First-principles data

Task: estimate the DFT-PBE result for trigonal CoPdCu (P-3m1, no. 164) (-1.5% (0001) biaxial strain).
Answer: total magnetic moment per atom 0.6 μ_B/atom

Task: estimate the DFT-r2SCAN result for tetragonal LaTiAl2O6 (I-42m, no. 121).
Answer: total magnetic moment per atom 0.1 μ_B/atom

Task: estimate the DFT-PBEsol result for monoclinic TaRuO4 (P2_1/c, no. 14) (+3.6% [001] uniaxial strain, lateral dimensions fixed).
Answer: total magnetic moment per atom 0.1 μ_B/atom

Task: estimate the DFT-PBEsol result for hexagonal CaNi5 (P6/mmm, no. 191).
Answer: total magnetic moment per atom 0.4 μ_B/atom

Task: estimate the WC result for rhombohedral Ti3InO6 (R3, no. 146).
Answer: total magnetic moment per atom 0.3 μ_B/atom

Q: What does DFT-r2SCAN give for rhombohedral FeAl2B6 (R-3m, no. 166)?
A: The total magnetic moment per atom is 0.3 μ_B/atom.

Task: estimate the DFT-PBEsol result for Cu2FeH6 (Fm-3m).
Answer: total magnetic moment per atom 0.1 μ_B/atom

Q: What does optB88-vdW give for Ru5Co (P-6m2)?
A: The total magnetic moment per atom is 0.2 μ_B/atom.

Task: estimate the DFT (LDA) result for trigonal CuNi2O3 (P-3m1, no. 164).
Answer: total magnetic moment per atom 0.4 μ_B/atom

Task: estimate the r2SCAN+rVV10 result for hexagonal BiVSe4 (P-6m2, no. 187).
Answer: total magnetic moment per atom 0.2 μ_B/atom

Q: What does optB88-vdW give for hexagonal MnCo (P-6m2, no. 187) (using the TiCo cell parameters)?
A: The total magnetic moment per atom is 2.2 μ_B/atom.

Q: What does DFT-r2SCAN give for Ba-122 (BaFe2As2)?
A: The total magnetic moment per atom is 0.0 μ_B/atom.